Computed values

Task: estimate the DFT-PBEsol result for a (10-10)-oriented surface of intermetallic Mg3Y4Bi (R-3m) (7.7 Å thin film).
Answer: surface energy γ 1.1 J/m2

Task: estimate the vdW-DF2 result for a (10-10)-oriented surface of intermetallic Sc3RuCo2Sn3 (P-62m) (12.8 Å thin film) (remark: doubtful: it includes the strain energy of another functional's geometry).
Answer: surface energy γ 1.0 J/m2